Simulation summary

[DFT (r2SCAN)] Pb4SnS3Se2 (space group Cm) (remark: doubtful): hole mass (harmonic mean over directions) = 0.188 m_e
[PET-OMAD-S (machine-learned potential)] HfZr2TaSe8 (space group P2/m), antimony replacing selenium (Sb_Se) (site 3 of 4), substituted fraction x = 1/16 (remark: doubtful: it includes the strain energy of another functional's geometry): substitution energy = 1.7 eV
[hybrid DFT (HSE06)] PdAg4Sn (space group C2/m), (010) surface plane, film thickness 8.5 Å: work function = 4.4 eV
[BLYP] SrVNiAs2 (space group I-4m2): density of states within about 0.4 eV of the Fermi level = 0.540 states/eV per atom, spin polarisation near the Fermi level = 44.04 %, largest spin moment on one atom = 1.344 μB
[HISS] VTi3C3N (space group R3m), neutral C vacancy (site 1 of 3), 32-atom cell: density of states within about 0.4 eV of the Fermi level = 0.248 states/eV per atom
[DFT (r2SCAN)] Li3SbO4 (space group P2/c) (remark: doubtful): hole mass (harmonic mean over directions) = 1.849 m_e
[hybrid DFT (HSE06)] dhcp FeH (space group P63/mmc), (11-20) surface, 6.5 Å film (remark: doubtful: it includes the strain energy of another functional's geometry): surface energy = 1.3 J/m2
[SevenNet-0+D3(BJ) (machine-learned potential)] MgSn3Zn2O6 (space group Cm), neutral Sn vacancy (site 1 of 3), 24-atom cell, from the pure elements: formation energy = 3.3 eV
[BEEF-vdW] Ru4Ir4Ni (space group I4/mmm), (001) surface plane, film thickness 7.5 Å (remark: doubtful: it includes the strain energy of another functional's geometry): surface energy = 2.9 J/m2
[vdW-DF3-opt2] AgP3O8 (space group C2/m): calculated widest gap near the Fermi level = 3.212 eV, calculated gap between filled and empty levels = 3.212 eV
[optB88-vdW] ZrNbSb (space group Pnma) (remark: doubtful: it includes the strain energy of another functional's geometry): formation energy = -0.4 eV/atom
[HSEsol] Ti2In5 (space group P4/mbm), (100) surface plane, film thickness 14.9 Å: work function = 4.0 eV
[hybrid DFT (HSE06)] Nb6WAl (space group Pm-3), neutral aluminum-on-tungsten antisite (Al_W), vs. pure elements, 32 atoms/cell (remark: doubtful: it includes the strain energy of another functional's geometry): formation energy = -1.2 eV
[DFT (r2SCAN)] NbNiSn (space group F-43m), (110) surface plane, film thickness 12.6 Å: density of states within about 0.2 eV of the Fermi level = 0.596 states/eV per atom
[GFN1-xTB (tight binding)] Mo3WS4Se4 (space group Pm) (remark: doubtful: it includes the strain energy of another functional's geometry): energy of mixing from WSSe and MoSSe in the Pnnm structure = -25.63 meV/atom
[DFT (r2SCAN)] C (space group Fd-3m), (111) surface, 8.2 Å film, hydrogen-capped: electron affinity = 0.4 eV
[DFT (r2SCAN)] La8Ge5Te (space group I-4), neutral Ge vacancy (site 2 of 2), 28-atom cell: density of states within about 0.4 eV of the Fermi level = 0.825 states/eV per atom
[DFT (r2SCAN)] WCr (space group Imma), (001) surface, 12.8 Å film: mean distance to the nearest neighbour = 2.557 Å, distance between the film's outermost nuclei = 10.57 Å, shortest distance between two atoms = 2.492 Å
[DFT (r2SCAN)] MgBi4O8 (space group P-1), fluorine replacing oxygen (F_O) (next to 3 Bi), substituted fraction x = 1/16: calculated gap between filled and empty levels = 0.177 eV
[PET-OMat-S (machine-learned potential)] ZrMoZn4 (space group F-43m), Mn substituting for Mo, 1 in 4: substitution energy = 0.0 eV
[DFT (LDA)] C15 TiCo2 (space group Fd-3m): density of states within about 0.4 eV of the Fermi level = 1.425 states/eV per atom
[DFT-PBEsol] W2Ru4IrPt (space group Amm2): volume = 14 Å³/atom
[SevenNet-l3i5 (machine-learned potential)] CaRuPb2O6 (space group P21/c): bulk modulus = 103 GPa
[DFT (r2SCAN)] LaPdAuSn2 (space group P-1), neutral lanthanum vacancy (V_La), 30-atom simulation cell: mean outward shift of the defect site's first shell of neighbours = -0.005 Å, largest shift of a host atom = 0.152 Å
[hybrid DFT (HSE06)] LaTaN2O (space group Pmc21), (010) surface, 11.3 Å film: calculated band gap = 2.4 eV [observed: bulk LaTaN2O (phase not stated): optical gap = 2.0 eV (powder, diffuse reflectance onset)]
[SevenNet-l3i5 (machine-learned potential)] Sc3In2Te6 (space group C2/m), (110) surface plane, film thickness 5.9 Å: surface energy = 0.3 J/m2
[OFR2] MgAuIn (space group F-43m), silver replacing indium (Ag_In), substituted fraction x = 1/16: density of states within about 0.4 eV of the Fermi level = 0.424 states/eV per atom
[DFT (r2SCAN)] Hf3O (space group P6322), (11-20) surface plane, film thickness 8.3 Å: density of states within about 0.2 eV of the Fermi level = 0.877 states/eV per atom
[hybrid DFT (HSE06)] Nb6IrSn (space group Pm-3), Sb substituting for Sn, 1 in 4: density of states within about 0.4 eV of the Fermi level = 0.791 states/eV per atom
[hybrid DFT (HSE06)] YRhAu2 (space group P4/mmm), neutral rhodium-on-gold antisite (Rh_Au), 32-atom simulation cell (remark: doubtful): density of states within about 0.4 eV of the Fermi level = 0.178 states/eV per atom
[DFT (r2SCAN)] TiTa6W5 (space group Immm), neutral titanium-on-tantalum antisite (Ti_Ta) (next to 1 Ti and 7 W), 24-atom simulation cell: density of states within about 0.4 eV of the Fermi level = 0.915 states/eV per atom
[DFT (r2SCAN)] In5Te6 (space group C2/m), neutral Te vacancy (site 2 of 2), 33-atom cell: density of states within about 0.4 eV of the Fermi level = 0.279 states/eV per atom